Calculated properties

Task: estimate the hybrid DFT (HSE06) result for BiGaS3 (space group Ama2, No. 40).
Answer: calculated min. direct gap 2.51 eV, calculated band gap in the presence of spin-orbit coupling 1.95 eV and calculated SOC-corrected minimum direct gap 2.08 eV